Computed values

According to r2SCAN, InBiSr2O6 in P2_1/c, no. 14 has an electron density-of-states effective mass of 0.53 m_e, a 300 K effective density of conduction-band states NC of 9.7e+18 per cm³, a gap to the next-higher conduction band of 1.81 eV, an effective mass of holes of 2.8 m_e, a valence-band density-of-states effective mass of 4.3 m_e and a Nv at room temperature of 2.3e+20 per cm³.
According to r2SCAN, Ga3PtMg3Si2 in P-62m, no. 189 has a ⟨ε2^inter⟩ (800–2500 nm) of 20.